Computed values

When Sr2Pt2Al in Immm, no. 71 (on the lattice of Sr2Pt2Sn) is calculated with r2SCAN, the EPC constant λ is 0.333 and the electron mean free path at 300 K is 10.64 nm.
We ran r2SCAN on TiMoSi in Fmmm, no. 69 and found that its EPC constant λ is 0.554 and its electron mean free path at 300 K is 2.710 nm.
We ran r2SCAN on MnP-type NiSi (+2.25% uniaxial strain along [010], other dimensions held) and found that its EPC constant λ is 0.211 and its electron mean free path at 300 K is 15.14 nm.
We ran r2SCAN on bcc Mo (+1% uniaxial strain along [110], other dimensions held) and found that its EPC constant λ is 0.425 and its electron mean free path at 300 K is 12.96 nm. Measurements on unstrained Mo (bcc, Im-3m) find an electron–phonon coupling constant of 0.41 (by McMillan's formula, from McMillan equation with mu* = 0.13).
We ran r2SCAN on Ti2NbMo5 in C2/m, no. 12 and found that its EPC constant λ is 0.630 and its electron mean free path at 300 K is 5.294 nm.
When IrCuAl2 in Cmme, no. 67 is calculated with PBEsol (remark: doubtful), the EPC constant λ is 0.227 and the electron mean free path at 300 K is 50.44 nm.
When CaAl3Ge in Cm (on the lattice of CaGa3Ge) is calculated with r2SCAN, the EPC constant λ is 0.525 and the electron mean free path at 300 K is 6.428 nm.
When HfTaWMo in Pm, no. 6 (on the lattice of TiTaWMo) is calculated with r2SCAN, the EPC constant λ is 0.641 and the electron mean free path at 300 K is 5.226 nm.
When TiCu2Zn in Fm-3m, no. 225 is calculated with PBEsol, the EPC constant λ is 0.242 and the electron mean free path at 300 K is 8.076 nm.
We ran PBEsol on ZnCuAl in Ama2, no. 40 (on the lattice of AuCuAl) and found that its EPC constant λ is 0.330 and its electron mean free path at 300 K is 12.68 nm.
When Lu2Rh2Sb in Immm, no. 71 (on the lattice of La2Rh2Sb) is calculated with PBEsol, the EPC constant λ is 0.747 and the electron mean free path at 300 K is 2.993 nm.
When HfZrCN in Pmn2_1, no. 31 is calculated with r2SCAN, the EPC constant λ is 0.436 and the electron mean free path at 300 K is 7.795 nm.
When Zr2O in Pnnm, no. 58 is calculated with r2SCAN, the EPC constant λ is 0.318 and the electron mean free path at 300 K is 6.615 nm.
When TiZr2Pt in Ama2, no. 40 (on the lattice of TiNb2Pt) is calculated with PBEsol, the EPC constant λ is 0.603 and the electron mean free path at 300 K is 2.645 nm.
We ran r2SCAN on PdNiGe2 in Pmc2_1, no. 26 (on the lattice of CoNiGe2) and found that its EPC constant λ is 0.230 and its electron mean free path at 300 K is 14.20 nm.
When Ti2W2CN in Imm2, no. 44 is calculated with r2SCAN, the EPC constant λ is 0.848 and the electron mean free path at 300 K is 2.278 nm.
When W3Ta in Ama2, no. 40 is calculated with r2SCAN, the EPC constant λ is 0.570 and the electron mean free path at 300 K is 4.308 nm.
When TiNiSi4 in P4/mmm, no. 123 (-0.8% biaxial strain in the (100) plane) is calculated with PBEsol, the EPC constant λ is 0.249 and the electron mean free path at 300 K is 11.09 nm.
When NiAl2 in Fm-3m, no. 225 is calculated with PBEsol, the EPC constant λ is 0.302 and the electron mean free path at 300 K is 15.04 nm.
When fluorite-type CoSi2 in Fm-3m is calculated with PBEsol, the EPC constant λ is 0.380 and the electron mean free path at 300 K is 10.83 nm.
When Ru5Ag3 in Amm2, no. 38 (on the lattice of Ru5Rh3) is calculated with r2SCAN, the EPC constant λ is 0.567 and the electron mean free path at 300 K is 2.463 nm.
When NbCu5 in F-43m (on the lattice of ZrCu5) is calculated with r2SCAN (remark: doubtful), the EPC constant λ is 0.336 and the electron mean free path at 300 K is 3.542 nm.
When NbWMoC3 in Cm is calculated with r2SCAN, the EPC constant λ is 0.500 and the electron mean free path at 300 K is 4.814 nm.
When Ir2AgZn4 in Cmmm, no. 65 is calculated with r2SCAN, the EPC constant λ is 0.178 and the electron mean free path at 300 K is 23.89 nm.